When N solute atom at the [001] symmetric tilt Σ5 (310) grain boundary in face-centred cubic Au (one solute per 0.54 nm² of boundary area) is calculated with DFT-PBEsol (remark: the same calculation in r2SCAN missed its lab check), the lowest segregation energy, referenced to an interstitial site in bulk Au (negative values favour segregation) is -0.86 eV.